Computed values

Formula; Space group; Case; Method; Bader charge on B [e]; B Bader volume [Å³]
tungsten carbide; #187; interstitial B, most favorable position, B 3-fold coordinated by C; r2SCAN; 0.73; 4.3